Computed values

* RuOsTe₂S₂ (Pc): optB86b-vdW net spin moment 0.00 Bohr magnetons per atom
* Mg₁₁HgAs₈ (Cc): r2SCAN+rVV10 crystal density 3.75 g/cm³, energy relative to competing phases 27 meV atom⁻¹, cohesive energy 2.95 eV per atom
* Mg₄CdS₅ (R-3m): r2SCAN bulk modulus 80 GPa
* NaBaH₂F (Pnma): HSE06 (remark: with a line 97% as strong at 721 cm⁻¹) HSE06 Raman shift of the most intense line 523 cm-1